## monolayer WSe2 on a polar monolayer of α-In2Se3-type In2S3, 2×2 on √3×√3 cells, rotated by 30°, the polar layer strained to fit, the polar layer's dipole away from WSe2, which lies on its sixfold side
r2SCAN+rVV10 results
remark: not checked against measurements; rough, as the gap is nearly or fully closed
calculated E_g: 0.0 eV

## In-Ga-Zn oxide (amorphous, 1:3:6 metal atomic ratio), O atom (bonded to 1 In, 1 Ga and 2 Zn; 2.90 Å from the defect) at an O vacancy holding two H (charge 0; as two H on metals; the missing O was bonded to 1 Ga and 3 Zn; nearest metals Ga at 1.6 Å, Zn at 2.1 Å, Zn at 2.2 Å, Zn at 2.7 Å and Zn at 3.4 Å)
DFT-r2SCAN results
remark: such values missed their lab check; a learned potential made the glass
¹⁷O quadrupole coupling constant (C_Q): -2.90 MHz
quadrupolar asymmetry parameter η_Q: 0.40

## clean (10-10) facet of GaN, ordered monolayer of the carboxylic acid C12H22O2 (R-COOH → RCOO* + H*, R = undec-10-enyl, H* on a surface anion), 3.04 molecules per nm², 1 per cell
optB88-vdW on rev-vdW-DF2 geometries results
remark: not checked against measurements
ΔE_rxn per molecule (vs uncoated surface + gas, negative if favourable): -4.66 eV

## SiHCH3* dissociation to CH3* and SiH* on the mixed Ni/Si termination of NiSi(010) (b < a < c setting)
optB88-vdW//rev-vdW-DF2 results
remark: the same calculation in rev-vdW-DF2 missed its lab check
forward barrier E_a,fwd, referenced to the adsorbed reactant: 0.90 eV

## amorphous oxide of Ga and Zn in the atomic ratio 2:1, O atom (of a hydroxyl; neighbours Ga at 2.00 Å (which has 3 O), Zn at 2.07 Å (5 O), Zn at 2.23 Å (4 O); H at 0.986 Å; 0.99 Å from the defect) at interstitial H (charge -1; as a hydroxyl; nearest metals Zn at 2.4 Å, Ga at 2.4 Å, Ga at 2.4 Å, Zn at 2.5 Å and Ga at 2.6 Å)
DFT-r2SCAN results
remark: not checked against measurements; a learned potential made the glass; metals trap two of the electrons; includes a lasting rearrangement of the glass; without the cell's charged background, about 0.2 eV higher per unit of positive charge; with the core hole its sign may differ
ΔE_B(O 1s, initial state) with respect to the pristine-film O average: 0.37 eV
initial-state O 1s core-level binding energy shift relative to the same atom in the defect-free structure: 1.75 eV

## silicon carbide (SiC) (space group F-43m, cubic), iron replacing silicon at the carbon core of the Lomer edge dislocation, Burgers vector 1/2⟨110⟩, line along ⟨110⟩, glide plane (001), core structure: 5/7 ring, one defect per 12.3 Å of line
dielectric-dependent r2SCAN hybrid on r2SCAN geometries results
remark: the same calculation in r2SCAN missed its lab check in Si; the crystal between the cell's cores is strongly sheared
E_b to the dislocation (q = -1, E_b > 0 attractive): 1.55 eV

## bare beta-Ga2O3(010), reaction GaCl3* + N2H4(g) → GaCl3(N2H4)* at a top Ga atom (originally bonded to 3 O), 1.37 nm² cell
ωB97M-V//r2SCAN+rVV10 results
remark: not checked against measurements; a state may be metastable; the surface is metastable, as it has a lower form
ligand-uptake reaction energy: -1.57 eV

## Ag atom inserted into amorphous TiB2, relaxed from the largest voids, mean over sites
DFT-r2SCAN results
remark: a learned potential made the glass
q_Bader(Ag) at the energy minimum: -0.14 e
QTAIM atomic volume of Ag at the equilibrium position: 16.3 Å^3
Ag magmom, relaxed site: 0 Bohr magnetons
first-neighbour distance of the Ag atom at its local energy minimum: 2.21 Å

## hafnia (HfO2) (space group Pca2_1, orthorhombic), vacancy–Zr complex (V_O–Zr_Hf), charge -1, spin 1/2, on the O site with 4 Hf at a mean 2.18 Å, about C1 symmetry, nucleus: Hf with 7 O at 2.04 to 2.22 Å, 3.93 Å from the atom with the most spin
r2SCAN on HSE06 geometries results
remark: the electron may be partly the host's own
atomic spin population (Voronoi partitioning): 0.005 electrons

## polar orthorhombic (Pca21) Hf0.5Zr0.5O2 with Sc on 3.12% of the cation sites and H on 1.56% of the anion sites, stress-free, one quasi-random Zr16Hf15ScO63H cell
DFT-PBEsol results
remark: not checked against measurements
unit-cell dimension a: 5.237 Å
unit-cell edge b: 5.033 Å
unit-cell dimension along the c axis: 5.058 Å

## a shorted capacitor of polar (Pca21) Hf0.5Zr0.5O2 (001) between Ta-ended TaN(111) electrodes, 8 cation planes thick, ordered alloy, rock-salt TaN strained to fit the film, abrupt single-domain model, polarization counted from cubic fluorite, with 1/2 O removed for each outermost cation at its top interface, polarized toward the top interface
r2SCAN+rVV10 results
remark: not checked against measurements; an electrode reconstructed; an electrode reconstructed in the reference capacitor; includes any change in the interface's reconstruction
uncorrected energy cost of removing oxygen from the stoichiometric interface, with O2 at 0 K as reference: 5.51 eV per O removed

## near-interface O vacancy in HfO2/GaN(0001), 0.8 Å into the amorphous HfO2 from interface 1, the Ga face, (0001), of GaN against HfO2, at a site bonded to 1 Ga + 2 Hf
DFT-HSE06 results
remark: one site in one model; this method missed its lab check
Fermi contact coupling of 177Hf at the atom carrying the most spin, charge state -1: 21.6 MHz

## θ-aluminum oxide, vacancy–N complex (V_Al–N_O), charge -1, spin 1/2, on the Al site with 4 O at a mean 1.77 Å and the O site with 3 Al at a mean 1.79 Å, about C1 symmetry, nucleus: O with 4 Al at 1.90 to 1.95 Å, 2.59 Å from the atom with the most spin
DFT-HSE06 results
remark: this charge is never the stable one
a_iso(¹⁷O): -9.02 MHz
electron–nuclear dipolar coupling constant T for ¹⁷O (A∥ = A_iso + 2T): -3.38 MHz
e²qQ/h for ¹⁷O: 2.74 MHz
electric field gradient asymmetry parameter: 0.64
atomic spin population (Voronoi partitioning): 0.018 electrons
net s-electron spin within the atom's projector augmented-wave sphere: 0.001 electrons

## CuAu-I ordered In0.5Ga0.5As, Zn–Si complex (Zn_Ga–Si_In), In and Ga in alternate (001) planes (the real alloy is mostly random), charge 0, C1 symmetry, local vibrational mode: the highest of 3
PBEsol at r2SCAN's lattice results
harmonic frequency calculated in the 64-atom host supercell with one k-point: 357 1/cm

## zinc-blende-type AlN alloyed with Zn and Mo at cation fractions of 25% and 8.33%, respectively, stress-free, one quasi-random Al32Zn12Mo4N48 cell
r2SCAN+rVV10 results
N effective coordination number: 3.8
mean bond length of nitrogen atoms: 1.909 Å

## reaction W((CH3)3CN)2(N(CH3)2)2(g) + 24 N2O(g) → W(s) + 12 CO2(g) + 15 H2(g) + 26 N2(g)
r2SCAN+rVV10//rev-vdW-DF2 results
remark: this method missed its lab check, putting depositions too far uphill
electronic energy of reaction: -49.27 eV
reaction free energy ΔG(T = 200 °C, p_i = 1 bar for each gas): -71.42 eV
reaction free energy ΔG(T = 300 °C, p_i = 1 bar for each gas): -75.18 eV
reaction free energy ΔG(T = 400 °C, p_i = 1 bar for each gas): -79.02 eV

## wurtzite Zn0.67Mg0.33O with Al on 8.33% of the cation sites and compensating vacancies on 4.17% of the cation sites, stress-free, one quasi-random Zn26Mg16Al4O48 cell, uniform polarization reversal through the layered hexagonal structure
r2SCAN+rVV10 results
ferroelectric polarization P_s along c, half of the total reversal 2P_s: 75.1 μC/cm2
average anion displacement relative to the cations: 1.076 Å
effective charge of an anion over its travel: -2.00 e

## N_Sc in ScSi(010) (Sc termination, depth 2.6 Å), axes c < a < b, N relaxes off the site
r2SCAN+rVV10 on rescaled rev-vdW-DF2 geometries results
remark: the same calculation in rev-vdW-DF2 missed its lab check on pure metals
ΔE for host + NH3(g) → host with N in place of one Sc + 3/2 H2(g) + Sc(s): 3.54 eV

## bare InP(110), N atom (bonded to 2 C, and to In of the surface) of intact adsorbed pyridine, coverage 0.68 per nm²
r2SCAN on r2SCAN+rVV10 geometries results
remark: less sure, as electrons probably drifted into a level that the hole pulls down
Bader charge of N with the core hole (hole charge included): -1.24 e
ΔN_Bader of the adsorbate (core-hole state minus ground state, overestimates charge transfer): 0.42

## gaseous Fe(OAc)3⁺, triplet, cation of: tris(acetato)iron
PBE0-D3(BJ)//ωB97X-D3(BJ) results
electronic energy of the septet relative to the triplet: 0.30 eV

## unsupported (110) nanosheet of 10 cation layers taken from cubic rock-salt AlN (Fm-3m), 2×2 cell, with 5 H2O taken up on each face per 46 Å² cell
one-shot HSE06 on r2SCAN+rVV10 orbitals and geometries results
remark: not checked against measurements; some molecules are loosely bound and turn easily; sensitive to the arrangement of H; the k-mesh can miss a band edge
mean ionization potential (IP) of the top and bottom surfaces: 3.54 eV
average electron affinity (EA) of the top and bottom surfaces: 0.71 eV
calculated E_g (counting any surface states): 2.8 eV

## sinoite (disilicon dinitride oxide), N–F complex (N_O–F_O), charge +1, spin 1/2, about Cs symmetry, nucleus: F with 2 Si at 1.78 to 1.79 Å, part of the defect, 3.04 Å from the atom with the most spin
DFT-HSE06 results
remark: in a test radical the isotropic part was over 25% off the all-electron value
isotropic ¹⁹F hyperfine coupling constant: -7.97 MHz
anisotropic ¹⁹F hyperfine constant b (A∥ = a + 2b): 1.58 MHz

## monolayer CuAlP2S6 in the CuInP2S6 structure, in a form with no polar shift, on its own relaxed lattice
DFT (LDA) results
remark: not checked against measurements
energy relative to the polar phase: 92.81 meV per 10-atom cell

## ruthenium metal (Ru) (space group P6_3/mmc, hexagonal), isolated 0.68 nm thick (11-20) slab, 5 atomic layers, with 5 H atoms/nm² adsorbed in an ordered layer on the top face, 300 K, current along [1-100]
DFT-r2SCAN results
remark: not checked against measurements; magnetic here, unlike the bulk, perhaps spuriously; functionals differ widely on its moments
ballistic conductance per width G/W at -0.2 eV relative to the Fermi level: 6.09 G₀/nm
ballistic conductance per width G/W at -0.1 eV relative to the Fermi level: 5.87 G₀/nm
ballistic conductance per width G/W at +0.1 eV relative to the Fermi level: 4.75 G₀/nm
ballistic conductance per width G/W at +0.2 eV relative to the Fermi level: 4.01 G₀/nm

## amorphous oxide of Ga and Zn in the atomic ratio 5:1, O atom (bonded to 2 Ga and 1 Zn; 3.84 Å from the defect) at interstitial H (charge +1; as a hydroxyl; nearest metals Ga at 2.4 Å, Zn at 2.5 Å, Ga at 3.0 Å, Ga at 3.1 Å and Ga at 3.2 Å)
DFT-r2SCAN results
remark: not checked against measurements; a learned potential made the glass; without the cell's charged background, about 0.2 eV higher per unit of positive charge; with the core hole its sign may differ
ΔE_B(O 1s, initial state) with respect to the pristine-film O average: -0.17 eV
initial-state O 1s core-level binding energy shift relative to the same atom in the defect-free structure: 0.34 eV

## monoclinic ZrO2 (space group P21/c), Ga on Zr's site, net spin 2 μB at charge +1 and 1 μB at charge 0, in a metastable form at charge 0
DFT-r2SCAN results
remark: the same atoms are lower as another defect; such values missed their lab check
1D effective phonon energy ħΩ, charge +1, +1/0 CCD: 24 meV
energy released on relaxing charge state 0 from the equilibrium geometry of charge state +1 to its own: 1.02 eV
Huang–Rhys factor S for relaxation in charge state 0 from the geometry of charge state +1: 27
1D effective phonon energy ħΩ, charge 0, +1/0 CCD: 32 meV
emission bandwidth at 0 K for electron capture by a center of charge +1: 0.48 eV

## In-Ga-Zn oxide (amorphous, 5:1:6 metal atomic ratio), Zn atom (bonded to 4 O; 3.44 Å from the defect) at an O vacancy with one H 2.5 Å away (charge -1; as H on metal; the missing O was bonded to 2 In and 2 Zn; the metals nearest to the vacant site are In at 1.6 Å, In at 1.9 Å, In at 2.5 Å, Zn at 2.5 Å and Zn at 2.8 Å)
LAK on r2SCAN geometries results
remark: such values missed their lab check; a learned potential made the glass; it may ionize in a larger cell; metals trap two of the electrons, and in HSE06 such forms are almost never as stable as charge +1; includes a lasting rearrangement of the glass; the sign means little, as η is near 1
⁶⁷Zn NMR quadrupolar coupling parameter C_Q: 14.7 MHz

## O adatom on free-standing monolayer SnO
rev-vdW-DF2 results
remark: at one charge the adatom has sunk in, nearly as a split interstitial; one charge is never the lowest in HSE06 (negative U); such values missed their lab check
trap level E_t − E_v (-/2-): 1.93 eV
trap depth E_c − E_t (-/2-): 1.12 eV
Fermi-level position of the -1/-2 charge-state transition, with the vacuum level as zero: -3.66 eV

## OsAl (space group Pm-3m, cubic), Ti diffusion by exchange with a vacancy, on Al's site, paired with a vacancy of Al
optB86b-vdW on r2SCAN geometries results
remark: not checked against measurements; in the lowest pair an atom of Os has filled the Al vacancy and left its own site empty
impurity–vacancy binding energy (positive if attractive): -0.02 eV

## gaseous Ti2(C7H12N3)4(NtBu)2 (C7H12N3 has SMILES C1CN=C2[N-]CCCN2C1), from the crystal with space group Pbca, 4 formula units per primitive cell
rev-vdW-DF2 results
dipole moment: 0.00 D
⟨Ti–N⟩: 2.134 Å
⟨Ti–C⟩: 2.618 Å
average Ti-Ti separation across bridges: 3.457 Å

## HfO2/SiO2 (IL)/Si(110), Si atom (bonded to 3 O at 1.63 to 1.71 Å; 1.5 Å from the defect's centre; 1.1 Å into the amorphous SiO2 from the SiO2/HfO2 interface nearest the channel's upper face) at an O vacancy (charge 0; 0.6 Å into the amorphous SiO2 from the SiO2/HfO2 interface nearest the channel's upper face) in a stack
HSE06 ΔSCF results
remark: atoms' shifts narrowly missed their lab check; one small model of the interface; the frozen core made Si's shifts 12% too large in test molecules
change in the same atom's Si 2p binding energy on introducing the defect: -1.51 eV

## [Ru(C6H5O7)(H2O)3]/[Ru(C6H5O7)(H2O)3]⁻ couple in aqueous solution, ligand, in any protonation state: citrate
ωB97M-V/C-PCM//B3LYP-D4 with no outer waters and a literature proton hydration energy results
remark: the same calculation in ωB97M-V/SMD missed its lab check
E⁰ vs. standard hydrogen electrode: 0.00 V